I/4H-SiC(11-20) at 7.5 I per nm², starting from the bare surface, removal of one surface atom as CI4(g), in-plane supercell area: 1.07 nm2
functional: HSE06//r2SCAN+rVV10
remark: not checked against measurements; an upper bound
removal energy (at the easiest site found, with any ligands taken from the surface): 4.24 eV

I-covered Ru(0001) at a coverage of 7.9 I atoms/nm², starting from the clean surface, removal of one surface atom as RuI(g), in-plane supercell area: 0.76 nm2
functional: rev-vdW-DF2//r2SCAN+rVV10
remark: not checked against measurements; an upper bound
removal energy (at the easiest site found, with any ligands taken from the surface): 6.48 eV

initially bare ZrN(100), after replacing 2.4 N per nm² by 2 O each, removal of one surface atom as ZrO2(g), 0.84 nm² cell
functional: r2SCAN+rVV10
remark: not checked against measurements; a rebuilt layer, which a real surface needn't reach; an upper bound
removal energy (at the easiest site found, with any ligands taken from the surface): 7.06 eV

initially bare Rh(111), after adsorbing 1.3 O per nm², removal of one surface atom as Rh(g), 0.75 nm² cell
functional: rev-vdW-DF2//r2SCAN+rVV10
remark: not checked against measurements; an upper bound; its electronic state is in doubt; r2SCAN+rVV10's magnetism here may be an artefact
removal energy (at the easiest site found, with any ligands taken from the surface): 7.53 eV

Br-covered GaAs(110) at a coverage of 11.8 Br atoms/nm², starting from the clean surface, removal of one surface atom as GaBr3(g), in-plane supercell area: 1.35 nm2
functional: r2SCAN+rVV10
remark: not checked against measurements; a rebuilt layer, which a real surface needn't reach; an upper bound
removal energy (at the easiest site found, with any ligands taken from the surface): 1.01 eV

initially clean Si(111)-(2×2) adatom–rest-atom surface after adsorption of 11.7 Br atoms per nm², removal of one surface atom as SiBr3(g), in-plane supercell area: 1.53 nm2
functional: RPBE//r2SCAN+rVV10
remark: not checked against measurements; a rebuilt layer, which a real surface needn't reach; an upper bound; this coverage is unstable against its neighbours, or a lower structure was missed
removal energy (at the easiest site found, with any ligands taken from the surface): -0.22 eV

F/O/Ir(111) with θ_O = 0.25 ML (fcc, 2×2) and 15.7 F nm⁻², removal of one surface atom as IrF4(g), in-plane supercell area: 1.02 nm2
functional: rev-vdW-DF2//r2SCAN+rVV10
remark: not checked against measurements; a rebuilt layer, which a real surface needn't reach; an upper bound
removal energy (at the easiest site found, with any ligands taken from the surface): 3.37 eV

initially adsorbate-free p(2×2) buckled-dimer Si0.5Ge0.5(100), bearing 13.1 adsorbed H atoms per nm², removal of one surface atom as GeH2(g), in-plane supercell area: 1.23 nm2
functional: r2SCAN+rVV10
remark: not checked against measurements; a rebuilt layer, which a real surface needn't reach; an upper bound; one random arrangement of the alloy
removal energy (at the easiest site found, with any ligands taken from the surface): 3.17 eV

initially bare Ta(110), after adsorbing 9.8 O per nm², removal of one surface atom as Ta(g), 0.92 nm² cell
functional: rev-vdW-DF2//r2SCAN+rVV10
remark: not checked against measurements; an upper bound
removal energy (at the easiest site found, with any ligands taken from the surface): 8.10 eV

H-covered NbN(100) at a coverage of 7.7 H atoms/nm², starting from the clean surface, removal of one surface atom as NH3(g), in-plane supercell area: 0.78 nm2
functional: RPBE//r2SCAN+rVV10
remark: not checked against measurements; a rebuilt layer, which a real surface needn't reach; an upper bound
removal energy (at the easiest site found, with any ligands taken from the surface): 0.81 eV

H-covered Ag(111) at a coverage of 4.6 H atoms/nm², starting from the clean surface, removal of one surface atom as Ag(g), in-plane supercell area: 0.86 nm2
functional: r2SCAN+rVV10
remark: not checked against measurements; an upper bound
removal energy (at the easiest site found, with any ligands taken from the surface): 3.96 eV

initially bare W(110), after adsorbing 10.6 Br per nm², removal of one surface atom as WBr4(g), 0.85 nm² cell
functional: RPBE//r2SCAN+rVV10
remark: not checked against measurements; an upper bound
removal energy (at the easiest site found, with any ligands taken from the surface): 1.02 eV

Cl-covered GaN(10-10) at a coverage of 8.1 Cl atoms/nm², starting from the clean surface, removal of one surface atom as GaCl3(g), in-plane supercell area: 0.99 nm2
functional: RPBE//r2SCAN+rVV10
remark: not checked against measurements; a rebuilt layer, which a real surface needn't reach; an upper bound
removal energy (at the easiest site found, with any ligands taken from the surface): 1.19 eV

initially bare hexagonal La2O3(0001), after adsorbing 11.6 HCl per nm², removal of one surface atom as LaCl3(g), 1.20 nm² cell
functional: HSE06//r2SCAN+rVV10
remark: not checked against measurements; a rebuilt layer, which a real surface needn't reach; an upper bound
removal energy (at the easiest site found, with any ligands taken from the surface): 3.14 eV

H-terminated Ge(100)-(2×1), one H per dimer atom, after substituting F for 1.6 H per nm², removal of one surface atom as GeF(g), in-plane supercell area: 1.28 nm2
functional: r2SCAN+rVV10
remark: not checked against measurements; an upper bound
removal energy (at the easiest site found, with any ligands taken from the surface): 5.01 eV

rearranged form of fluorinated α-Al2O3(1-102), with terminal F and bridging F, after adsorbing 3.3 HF per nm², removal of one surface atom as AlF3(g), in-plane supercell area: 1.22 nm2
functional: HSE06//r2SCAN+rVV10
remark: not checked against measurements; a rebuilt layer, which a real surface needn't reach; an upper bound
removal energy (at the easiest site found, with any ligands taken from the surface): 2.28 eV